Compound  Space group  Case  Theory  Remark  Result  experiment
Na2Sb2Se3S  Pm  -  PET-OMat-S (machine-learned potential)  -  average volume per atom 25.7 Å³ per atom  -
MnAg3Se4  I-42m, tetragonal  -  HSE03  -  max. atomic spin moment ms 3.842 μB  -
Hf2TiRu4Al  Pmmm, orthorhombic  -  GGA-PBEsol  -  vL (polycrystal) 5.623 km/s; transverse acoustic velocity vT in polycrystalline form 3.057 km/s; ΘD (elastic) 410.4 K  -
Ir5ZnAl4  P4/mmm, tetragonal  (110) surface, 8.4 Å thick film  HSE  -  theoretical band-gap energy 0.00 eV  -
Hf4Zn5GaAl6  Cm, monoclinic  dopants close together  optB88-vdW  doubtful: it includes the strain energy of another functional's geometry  defect–defect interaction energy (negative if attractive) 0.033 eV  -
WGa4  Im-3m, cubic  neutral vacancy on the W sublattice (V_W), 40-atom supercell, W-rich conditions  SevenNet-0 (machine-learned potential)  -  energy of formation 0.85 eV  -
C11b Cr2Al  I4/mmm  -  r²SCAN  -  unit cell dimension a 2.929 Å; c lattice constant 8.636 Å  a = 3.01 Å (MoSi2 type)
HfO2  Pmn21  (100) surface, 8.5 Å film  HSE  -  ionisation energy 6.16 eV  -
SrPdBi2O6  R3  Pt substituting for Pd, 1 in 4  HSE  doubtful: it includes the strain energy of another functional's geometry  ΔE_sub -0.92 eV  -
La2Rh4AlGe3  P-4m2, tetragonal  neutral vacancy on the Al sublattice (V_Al), 40 atoms per supercell, pure elements as reference  r²SCAN  -  energy of formation 1.66 eV  -
SrPbSe2  R-3m  (11-20) surface, 6.5 Å film  MS0  doubtful: it includes the strain energy of another functional's geometry  specific surface energy 0.68 J m⁻²  -
wurtzite GaAs  P63mc, hexagonal  substitutional Mo on the Ga site (Mo_Ga), 1 of 18 replaced  DD-r2SCANH  doubtful: the run may have ended in a false, metastable or unconverged electronic or spin state  theoretical energy separation between the highest filled and lowest empty states 0.000 eV  -
Ga6Se5S  -  freestanding sheet  HSE  doubtful  ionisation energy 6.32 eV  -
YZr2N3  I4/mmm, tetragonal  (001) surface, 13.9 Å thick film  GGA-PBEsol  -  near-Fermi-level density of states (DOS, window half-width ≈ 0.2 eV) 0.261 states/eV per atom  -
W2P3  C2/m, monoclinic  (001) surface, 7.6 Å thick film  GGA-PBEsol  -  theoretical band-gap energy 0.00 eV  -
V2AgO6  P-1  (100) surface, 3.5 Å film  r²SCAN  doubtful: it includes the strain energy of another functional's geometry  specific surface energy 0.35 J m⁻²  -
Hf6C5  R-3m  neutral Hf interstitial, 33-atom cell, C-rich  GAM  doubtful: it includes the strain energy of another functional's geometry  energy of formation 3.35 eV  -
TiNbWAl  P4mm, tetragonal  (110) surface, 6.9 Å thick film  HSE  -  work function 4.67 eV  -
SrPb2SnO  P4/mmm, tetragonal  -  SevenNet-l3i5 (machine-learned potential)  -  incompressibility 47 GPa  -
SrYF5  C2/m, monoclinic  -  HSE  -  unit cell dimension a 4.295 Å; lattice constant b 7.220 Å; c lattice constant 8.985 Å; ρ_calc 3.236 g/cm3; mean distance to the closest neighbouring atom 2.187 Å; average nearest-neighbor distance around Sr (CN = 6) 2.499 Å  -
B2NP  Pmn21  (100) surface, 10.0 Å film  HISS  -  theoretical band-gap energy 2.45 eV  -
YCuSe2  P3m1, trigonal  (11-20) surface, 8.1 Å thick film  PET-OMat-S (machine-learned potential)  -  specific surface energy 0.52 J m⁻²  -
Ca4PAsBr2  P2/m, monoclinic  substitutional Se on the Br site (Se_Br) (site 2 of 2), 1 of 8 replaced  HSE  doubtful: a hybrid seldom loses a moment, so this one has probably kept a false state from its start  theoretical largest gap near EF 1.872 eV; theoretical energy separation between the highest filled and lowest empty states 0.000 eV; total spin moment per cell 0.000 μB; max. atomic spin moment ms 0.000 μB  -
TiSn4S9Se  Cm  sheet, 2 layers  r2SCAN+D3(BJ)  -  ionisation energy 6.39 eV  -